{"formula": "diffusion of Cr along the fcc Au Σ5 (310)[001] symmetric tilt GB", "xc": "DFT-r2SCAN", "remark": "this method missed its lab check", "activation energy Q for diffusion parallel to [1-30], incl. any defect formation [eV]": 0.93}
{"formula": "Al self-diffusion along the Σ13 (510)[001] symmetric tilt grain boundary in fcc Al", "xc": "DFT-r2SCAN", "remark": "this method missed its lab check", "activation energy Q for diffusion parallel to [001], incl. any defect formation [eV]": 0.20, "activation energy Q for diffusion parallel to [1-50], incl. any defect formation [eV]": 1.15, "activation energy difference relative to bulk diffusion, along the easiest direction [eV]": -1.32}
{"formula": "Si diffusion in bulk bcc Mo", "xc": "DFT-PBEsol", "remark": "the same calculation in r2SCAN missed its lab check", "activation energy of diffusion, Ea, with any defect formation energy included [eV]": 4.07}
{"formula": "diffusion of C along the fcc Rh Σ5 (310)[001] symmetric tilt GB", "xc": "DFT-PBEsol", "remark": "the same calculation in r2SCAN missed its lab check", "activation energy Q for diffusion parallel to [001], incl. any defect formation [eV]": 0.76, "activation energy Q for diffusion parallel to [1-30], incl. any defect formation [eV]": 0.97, "activation energy difference relative to bulk diffusion, along the easiest direction [eV]": -1.06, "activation energy in the easiest direction minus the bulk value, plus the segregation energy [eV]": -1.88}
{"formula": "GB diffusion of S in fcc Cu, Σ9 (221)[1-10] symmetric tilt boundary", "xc": "RPBE", "remark": "the same calculation in r2SCAN missed its lab check", "activation energy Q for diffusion parallel to [1-10], incl. any defect formation [eV]": 0.55, "activation energy Q for diffusion parallel to [11-4], incl. any defect formation [eV]": 0.85, "activation energy difference relative to bulk diffusion, along the easiest direction [eV]": -0.73, "activation energy in the easiest direction minus the bulk value, plus the segregation energy [eV]": -1.34}
{"formula": "C diffusion along the Σ9 (114)[1-10] symmetric tilt grain boundary in bcc W", "xc": "RPBE", "remark": "the same calculation in r2SCAN missed its lab check", "activation energy Q for diffusion parallel to [1-10], incl. any defect formation [eV]": 1.63, "activation energy Q for diffusion parallel to [22-1], incl. any defect formation [eV]": 3.62, "activation energy difference relative to bulk diffusion, along the easiest direction [eV]": 0.15, "activation energy in the easiest direction minus the bulk value, plus the segregation energy [eV]": -2.74}
{"formula": "Rh self-diffusion along the coincidence interface of Rh(111) with Ta-terminated WC-type TaN(0001)", "case": "matched at 16:13 surface cells, rotated by 13.9°, TaN strained by 1.5% and 1.5%", "xc": "DFT-PBEsol", "remark": "the same calculation in r2SCAN missed its lab check; an idealized interface", "activation energy Q for diffusion parallel to [-101], incl. any defect formation [eV]": 2.99, "activation energy Q for diffusion parallel to [1-21], incl. any defect formation [eV]": 2.99, "activation energy difference relative to bulk diffusion, along the easiest direction [eV]": -1.09}
{"formula": "Ta self-diffusion along the Σ5 (310)[001] symmetric tilt grain boundary in bcc Ta", "xc": "DFT-PBEsol", "remark": "the same calculation in r2SCAN missed its lab check", "activation energy Q for diffusion parallel to [001], incl. any defect formation [eV]": 1.80, "activation energy Q for diffusion parallel to [1-30], incl. any defect formation [eV]": 1.80, "activation energy difference relative to bulk diffusion, along the easiest direction [eV]": -2.04}